Computed values

| Compound | Space group | Theory | Remark | Alloy formation enthalpy from the I41/amd parent compounds In2BiSe and In2BiS [meV atom⁻¹] |
|---|---|---|---|---|
| Bi4In8SeS3 | C222 | HSE06 | doubtful: the cell and its end members may not have kept one structure | 1.480 |